Calculated properties

Task: estimate the r2SCAN+rVV10 result for P-6m2 MoP(10-10) with an Im-3m Mo(100) overlayer.
Answer: interfacial work of separation 5.33 J/m2, shortest nearest-neighbor distance across the interface 2.42 Å and contact potential difference Φ(Mo) − Φ(MoP) -1.55 eV

Q: What does dielectric-dependent PBE0 give for the GaN/amorphous Mg0.7Hf0.3O1.3 interface (remark: a learned potential made the glass)?
A: The computed forbidden gap width of the dielectric is 6.00 eV.

Task: estimate the r2SCAN+rVV10 result for Sc2ZrTe4 (C2/m).
Answer: bulk modulus B0 55 GPa

Task: estimate the r2SCAN+rVV10 with HSE06 band edges result for I41md NbAs(101) on Pmn21 AgCu2PS4(110) (remark: this method failed a lab check: a barrier's change between two metals on one substrate).
Answer: n-type Schottky barrier height 1.57 eV and p-type Schottky barrier height 0.927 eV